Computed values

Calculations on a sheet of AgCrP2Se6 (+3.6% uniaxial strain in its plane, at right angles to a shortest lattice vector, other dimensions held) with DFT (PBEsol) yield a mean nearest-neighbour distance of 2.313 Å, a vertical height h between the lowest and highest atoms of 3.318 Å, a shortest Cr nearest-neighbour distance of 2.523 Å and a maximum first-shell bond length around chromium of 2.540 Å.
With DFT (PBE), we obtain for C15 Co₂Hf (Fd3̄m) (uniaxial [001] strain of +3%, laterally clamped) a mean nearest-neighbour distance of 2.580 Å, a shortest Hf nearest-neighbour distance of 2.865 Å and a maximum first-shell bond length around hafnium of 3.015 Å.